1. TiNbZnSn (Pmmm): r²SCAN absolute value of the nuclear quadrupole coupling constant of niobium 41.5 MHz, Nb NQR frequency ν<sub>NQR</sub> (highest line) 6.47 MHz, electric field gradient V<sub>zz</sub> at Zn -6.75 ×10²¹ V/m², Zn-site field-gradient asymmetry parameter 0.11, absolute value of the nuclear quadrupole coupling constant of zinc 19.9 MHz, Zn NQR frequency ν<sub>NQR</sub> (highest line) 5.96 MHz
2. UIClF (R3m): r2SCAN+rVV10 absolute value of the nuclear quadrupole coupling constant of chlorine 0.250 MHz, Cl NQR frequency ν<sub>NQR</sub> (highest line) 0.126 MHz, electric field gradient V<sub>zz</sub> at F -4.28 ×10²¹ V/m², F-site field-gradient asymmetry parameter 0.01
3. C<sub>17</sub>H<sub>15</sub>NO<sub>2</sub>S (P-1, #2): r2SCAN+rVV10 absolute value of the nuclear quadrupole coupling constant of sulfur 41.9 MHz, S NQR frequency ν<sub>NQR</sub> (highest line) 22.6 MHz
4. Hg3GeO2F6 (P-3m1): r2SCAN+rVV10 absolute value of the nuclear quadrupole coupling constant of oxygen 6.64 MHz, O NQR frequency ν<sub>NQR</sub> (highest line) 1.99 MHz, electric field gradient V<sub>zz</sub> at F 13.9 ×10²¹ V/m², F-site field-gradient asymmetry parameter 0.20